At the hybrid DFT (HSE06) level, C on N's site next to S on N's site in BN in F-43m (charge +1, spin 1/2, about Cs symmetry, nucleus: B with 2 N at 1.52 Å, 1 C at 1.57 Å and 1 S at 1.81 Å, 1.57 Å from the atom with the most spin) (remark: in a test radical the isotropic part was over 25% off the all-electron value) shows an isotropic ¹¹B hyperfine coupling a of 16.0 MHz and an axial ¹¹B hyperfine coupling b (A∥ = a + 2b) of 5.74 MHz.